Computed values

DFT-HSE06 run on Al2ZnW (I4/mmm), Al-site Ge, site fraction 1/18 finished: DOS within ~0.4 eV of EF = 0.079 states/eV per atom
DFT-r2SCAN run on wurtzite indium monoarsenide, In-site Ge, site fraction 1/18 finished: calculated energy gap between occupied and unoccupied states = 0.000 eV
DFT-PBEsol run on InZnAgSe3(010) surface (Cm), 6.2 Å thin film finished: CBM depth below vacuum = 4.3 eV
MS0 run on Co3ZrB2 (R-3m), Zr-site Nb (site 1 of 2), site fraction 1/6 finished: DOS within ~0.4 eV of EF = 0.499 states/eV per atom
r²SCAN+SOC run on PdCaP (Pmc21) finished: cell volume per atom = 20 Å^3/atom
r²SCAN0 run on ordered Mg0.875Zn0.125O (Pmmm), O-site N (site 1 of 4), site fraction 1/16 finished: total magnetic moment per cell = 1 Bohr magnetons
DFT-PBEsol run on NiTaP(100) surface (Pnma), 9.1 Å thin film finished: γ_surf = 2.8 J/m2
PBEsol+DMFT run on Cu2Ir2S5O (P1) finished: largest lasting magnetic moment of any d shell in the paramagnetic regime = 0.003 Bohr magnetons, max. instantaneous d moment = 0.309 Bohr magnetons, effective mass enhancement = 1.000
DFT-HSE06 run on ordered Mg0.5Hg0.5Se (P21/m), Hg-site Cd, site fraction 1/8 finished: calculated largest gap near EF = 1.302 eV, calculated energy gap between occupied and unoccupied states = 1.302 eV
HSE12s run on Ga3InAl2As2Sb4 (C2) finished: DOS within ~0.4 eV of EF = 0.325 states/eV per atom
MACE-MPA-0 (machine-learned potential) run on CdZn3STe3 (Amm2) finished: G_Hill = 19.83 GPa, Young's modulus E in the Hill approximation = 52.13 GPa, maximum zone-centre phonon frequency ω_max of the modelled cell = 242.6 cm⁻¹, Poisson's ratio (Voigt–Reuss–Hill average) = 0.315, longitudinal sound velocity vl (polycrystalline) = 3.750 km/s, polycrystalline transverse sound velocity = 1.950 km/s
vdW-DF3-opt2 run on Cu9Al2In (Immm) finished: calculated electronic band gap = 0.0 eV